## Pd<sub>3</sub>Te<sub>2</sub> (Cmcm, orthorhombic)
HSE06 results
density of electronic states g(E) within roughly 0.2 eV on either side of the Fermi level: 0.491 states/eV per atom

## KFeCr2O8 (C2/m)
HSE06 results
remark: not the ground state
theoretical widest DOS gap near the Fermi level E<sub>F</sub>: 2.797 eV
theoretical energy separation between the highest filled and lowest empty states: 2.797 eV
largest on-site spin moment: 4.152 μB

## Hf5Ti2C7 (C2/m)
HSE06 results
density of electronic states g(E) within roughly 0.4 eV on either side of the Fermi level: 0.102 states/eV per atom

## ScTaO<sub>4</sub> (Pmn2<sub>1</sub>, orthorhombic), (100) facet, d<sub>slab</sub> = 7.8 Å
PBEsol results
E<sub>vac</sub> − E<sub>CBM</sub>: 2.88 eV